Calculated properties

Task: estimate the r²SCAN on r²SCAN+rVV10 geometries result for a surface Co atom (bonded to 7 Si, and to Mo of the adsorbate; 0.5 Å below the adsorbate-free surface's top heavy atom) beside intact adsorbed MoO2Cl2 on clean Si-Co-Si trilayer-terminated CoSi2(111) (coverage 0.91 per nm²) (remark: partly dissociated, with a bond stretched by over 18%).
Answer: ground-state QTAIM charge of Co -0.69 e and Bader charge of Co with the core hole (hole charge included) -0.50 e

Task: estimate the r²SCAN on r²SCAN+rVV10 geometries result for a surface Co atom (bonded to 9 Co, and to Ga of the adsorbate; level with the adsorbate-free surface's top heavy atom; one of 3 alike) beside reacted GaMe3 (split into CH3Ga (on Co) and 2 × CH3 (on Co)) on bare Co(0001) (coverage 1.19 per nm²) (remark: other products may be lower).
Answer: ground-state QTAIM charge of Co -0.13 e, Bader charge of Co with the core hole (hole charge included) -0.20 e, local spin moment m_s(Co) in the ground state 1.70 μ_B and site-resolved Co spin moment after core-hole creation 0.38 μ_B

Q: What does r²SCAN+rVV10 give for Co single atom + 21.8° 5/7 tilt GB (N-N bonds) in free-standing h-BN monolayer (where it lands from below)?
A: The QTAIM charge of Co is 0.83 e, the Hirshfeld magnetic moment of Co is 1.09 μ_B, the net spin magnetization is 1 μ_B and the minimum Co–N distance is 1.75 Å.

Q: What does r2SCAN meta-GGA give for interstitial Co in Ti2AlC in P63/mmc?
A: The q_Bader(Co) is -2.72 e, the atomic magnetic moment of cobalt is 1.24 μ_B, the V_rel is 7.5 Å^3, the minimum Co-Al distance is 2.24 Å and the minimum Co-Ti distance is 2.60 Å.

Task: estimate the r²SCAN+rVV10 result for one Co atom on free-standing monolayer 1H-WSe2 with one W vacancy (where it lands from above).
Answer: QTAIM charge of Co 0.57 e, Hirshfeld magnetic moment of Co 1.26 μ_B, net spin magnetization 3 μ_B and minimum Co–Se distance 2.38 Å

Task: estimate the r2SCAN meta-GGA result for vacancy-mediated migration of Co in TiN in No. 225 (on N's site, paired with a vacancy of N).
Answer: Bader charge on Co at the saddle point -1.04 e, magnetic moment of Co at the transition state 0.0 μ_B, relaxation volume ΔV_rel at the transition state 13.5 Å^3, minimum Co-N distance at the transition state 1.85 Å and minimum Co-Ti distance at the transition state 2.19 Å

Task: estimate the r2SCAN meta-GGA result for Co replacing Mo in MoP in No. 187.
Answer: q_Bader(Co) 0.42 e, atomic magnetic moment of cobalt 1.34 μ_B, V_rel -2.8 Å^3 and minimum Co-P distance 2.42 Å

Q: What does r2SCAN meta-GGA give for vacancy-mediated migration of Co in WC in No. 187 (on W's site, paired with a vacancy of W)?
A: The Bader charge of Co in the lowest-energy configuration is 0.59 e, the local magnetic moment on Co in the most stable configuration is 0.82 μ_B, the ΔV_rel (ground state) is -5.9 Å^3, the shortest Co-C distance in the lowest-energy state is 2.16 Å and the shortest Co-W distance in the lowest-energy state is 2.79 Å.

Q: What does r2SCAN meta-GGA give for diffusion of interstitial Co in Ti2CN in No. 141 (an ordered alloy)?
A: The Bader charge of Co in the lowest-energy configuration is 0.21 e, the local magnetic moment on Co in the most stable configuration is 0.0 μ_B, the ΔV_rel (ground state) is 15.8 Å^3, the shortest Co-C distance in the lowest-energy state is 1.91 Å, the shortest Co-N distance in the lowest-energy state is 1.93 Å and the shortest Co-Ti distance in the lowest-energy state is 2.15 Å.

Q: What does r2SCAN meta-GGA give for vacancy-mediated migration of Co in Cu in No. 225 (on Cu's site, paired with a vacancy of Cu)?
A: The Bader charge of Co in the lowest-energy configuration is 0.20 e, the local magnetic moment on Co in the most stable configuration is 1.84 μ_B, the ΔV_rel (ground state) is -3.2 Å^3 and the shortest Co-Cu distance in the lowest-energy state is 2.52 Å.

Task: estimate the r2SCAN meta-GGA result for diffusion of interstitial Co in MoN in No. 62 (axes b < c < a).
Answer: Bader charge of Co in the lowest-energy configuration 0.28 e, local magnetic moment on Co in the most stable configuration 0.0 μ_B, ΔV_rel (ground state) 11.5 Å^3 and shortest Co-N distance in the lowest-energy state 1.80 Å

Task: estimate the r2SCAN meta-GGA result for Co migration by the vacancy mechanism in NbC in Fm-3m (on Nb's site, paired with a vacancy of Nb).
Answer: Bader charge on Co at the saddle point 0.63 e, magnetic moment of Co at the transition state 1.52 μ_B, relaxation volume ΔV_rel at the transition state 2.1 Å^3 and minimum Co-C distance at the transition state 1.94 Å

Task: estimate the r2SCAN meta-GGA result for an extra Co atom in amorphous Al2O3 (charge 0, mean over cells) (remark: a learned potential made the glass; charge or spin leaves the guest in some cells).
Answer: Q_Bader(Co) at the saddle point of the migration path 0.10 e, total magnetic moment at the transition state of migration 1.5 μ_B, first-neighbor distance of Co at the saddle point for migration 2.00 Å and elastic strain energy of the glass network at the migration transition state 2.03 eV

Task: estimate the r2SCAN meta-GGA result for Al-site Co at the (110) generalized stacking fault, at the energy maximum along the [001] slip path, in RuAl in No. 221 (remark: this method probably overstates the magnetism).
Answer: Q_Bader(Co), site nearest the fault plane 0.25 e, d_min(Co–X) at the site nearest the fault plane, X = any neighboring atom 2.418 Å, Bader charge on Co in the bulk-like region far from the fault 0.33 e and nearest-neighbor distance of Co far from the fault 2.55 Å

Task: estimate the r2SCAN meta-GGA result for an additional Co atom in carbon-doped oxide (SiCOH) with one methyl per Si atom (charge +1, mean over cells) (remark: the glass is a bond-switching model; a saddle is unconfirmed).
Answer: Q_Bader(Co) at the saddle point of the migration path 0.80 e, total magnetic moment at the transition state of migration 2 μ_B, first-neighbor distance of Co at the saddle point for migration 1.76 Å and elastic strain energy of the glass network at the migration transition state 0.79 eV

Q: What does r2SCAN meta-GGA give for an added cobalt atom in borosilicate glass with B:Si = 4:15 (charge +1, mean over cells) (remark: the glass is a bond-switching model)?
A: The Q_Bader(Co) at the saddle point of the migration path is 0.82 e, the total magnetic moment at the transition state of migration is 2 μ_B, the first-neighbor distance of Co at the saddle point for migration is 2.13 Å and the elastic strain energy of the glass network at the migration transition state is 0.65 eV.